Computed values

[r2SCAN meta-GGA] Mn substituting for Al at the coincidence interface of RhAl(110) with O-terminated α-quartz SiO2(0001), one solute atom per 1.25 nm², matched at 10:6 surface cells, rotated by 0°, SiO2 strained by 0.9% and -1.1% (remark: not checked against measurements; an idealized interface, with no sites tried inside the SiO2; the partner has distorted; the conductor would break within itself first; the fracture surfaces are metastable; the bare oxygen-rich face may have a lower form): free-surface segregation energy from a substitutional site in bulk RhAl (negative if bound) (solute on the RhAl fracture surface) = -0.49 eV